tetragonal Ba$_{2}$La$_{4}$As$_{3}$N$_{2}$ (No. 139), (101) slab, t$_{film}$ = 4.8 Å
functional: r2SCAN
density of states within about 0.2 eV of the Fermi level: 0.475 states/eV per atom

hexagonal Mg$_{2}$Ga (No. 194), (0001) slab, t$_{film}$ = 14.4 Å
functional: MS2
density of states within about 0.2 eV of the Fermi level: 0.370 states/eV per atom

orthorhombic MnFeAl$_{2}$ (No. 63)
functional: PBEsol
density of states within about 0.2 eV of the Fermi level: 0.885 states/eV per atom
spin polarisation near the Fermi level: -74.31 %
shear modulus (Hill average): 71.06 GPa
Young's modulus (Hill average): 187.0 GPa
largest spin moment on one atom: 2.080 μB
Poisson's ratio (Hill average): 0.316

tetragonal La$_{2}$Sb (No. 129), (001) slab, t$_{film}$ = 9.0 Å
functional: v2-sregTM
density of states within about 0.2 eV of the Fermi level: 1.563 states/eV per atom

monoclinic La$_{3}$IrPt$_{2}$ (No. 12), (100) slab, t$_{film}$ = 13.7 Å
functional: PBEsol
density of states within about 0.2 eV of the Fermi level: 0.643 states/eV per atom

rhombohedral Ca$_{2}$NiCu (No. 160)
functional: WC
density of states within about 0.2 eV of the Fermi level: 0.646 states/eV per atom

cubic VCr$_{2}$Mn (No. 216), (110) slab, t$_{film}$ = 10.0 Å
functional: r2SCAN
remark: doubtful: the run may have ended in a false, metastable or unconverged electronic or spin state
density of states within about 0.2 eV of the Fermi level: 0.658 states/eV per atom
spin polarisation near the Fermi level: 23.91 %
largest spin moment on one atom: 3.689 μB

CoGa2Al6 (Immm), (001) surface, 6.2 Å film
functional: PBEsol
density of states within about 0.2 eV of the Fermi level: 0.437 states/eV per atom

tetragonal La$_{2}$Ir$_{2}$Pt$_{2}$P$_{3}$ (No. 119), (100) slab, t$_{film}$ = 8.2 Å
functional: PBEsol
density of states within about 0.2 eV of the Fermi level: 0.548 states/eV per atom

Au2Zn3 (P-3m1), (10-10) surface, 11.1 Å film
functional: PBEsol
density of states within about 0.2 eV of the Fermi level: 0.302 states/eV per atom

rhombohedral Mg$_{2}$YPd$_{4}$Al (No. 166), (11-20) slab, t$_{film}$ = 9.0 Å
functional: PBEsol
density of states within about 0.2 eV of the Fermi level: 0.476 states/eV per atom

CaTi2Ir2 (I4/mmm), (100) surface, 8.4 Å film
functional: HSE06
density of states within about 0.2 eV of the Fermi level: 0.638 states/eV per atom

tetragonal CeCoSb$_{2}$ (No. 129), (101) slab, t$_{film}$ = 7.8 Å
functional: LDA
density of states within about 0.2 eV of the Fermi level: 1.781 states/eV per atom
spin polarisation near the Fermi level: 22.34 %
largest spin moment on one atom: 0.702 μB

monoclinic PdAuCu$_{3}$ (No. 15), (001) slab, t$_{film}$ = 8.7 Å
functional: TASK
density of states within about 0.2 eV of the Fermi level: 0.265 states/eV per atom

orthorhombic Nb$_{3}$MoRu$_{2}$ (No. 65)
functional: r2SCAN
density of states within about 0.2 eV of the Fermi level: 0.679 states/eV per atom

tetragonal LaNb$_{2}$Al$_{4}$ (No. 139), (100) slab, t$_{film}$ = 3.5 Å
functional: HSE06
density of states within about 0.2 eV of the Fermi level: 0.938 states/eV per atom

MnAu$_{2}$Zn, (110) film, ~9 Å thick, outermost Au replaced by Pt
functional: PBEsol
density of states within about 0.2 eV of the Fermi level: 0.478 states/eV per atom
spin polarisation near the Fermi level: -20.86 %
largest spin moment on one atom: 4.137 μB

Ti$_{4}$IrCu, (110) film, ~8 Å thick, outermost Cu replaced by Ag
functional: PBEsol
density of states within about 0.2 eV of the Fermi level: 1.145 states/eV per atom
spin polarisation near the Fermi level: 25.54 %
largest spin moment on one atom: 0.596 μB

rhombohedral Ta$_{6}$Zn$_{7}$ (No. 166), (10-11) slab, t$_{film}$ = 4.3 Å
functional: HISS
density of states within about 0.2 eV of the Fermi level: 0.669 states/eV per atom

monoclinic Cr$_{3}$Rh$_{7}$ (No. 12), (110) slab, t$_{film}$ = 14.4 Å
functional: vdW-DF-cx
remark: not the ground state
density of states within about 0.2 eV of the Fermi level: 1.147 states/eV per atom
spin polarisation near the Fermi level: 31.76 %
largest spin moment on one atom: 2.755 μB

tetragonal Zr$_{5}$RuCo$_{4}$ (No. 123), (110) slab, t$_{film}$ = 9.0 Å
functional: HSEsol
density of states within about 0.2 eV of the Fermi level: 0.503 states/eV per atom
spin polarisation near the Fermi level: 4.97 %
largest spin moment on one atom: 1.738 μB

rhombohedral Sr$_{4}$S$_{3}$ (No. 166), (10-11) slab, t$_{film}$ = 10.9 Å
functional: MS0
density of states within about 0.2 eV of the Fermi level: 0.266 states/eV per atom

orthorhombic HfCoAl$_{2}$ (No. 63), (001) slab, t$_{film}$ = 16.5 Å
functional: LDA
density of states within about 0.2 eV of the Fermi level: 0.487 states/eV per atom

YRu2 (P63/mmc), (10-10) surface, 13.5 Å film
functional: r²SCAN+SOC
density of states within about 0.2 eV of the Fermi level: 1.160 states/eV per atom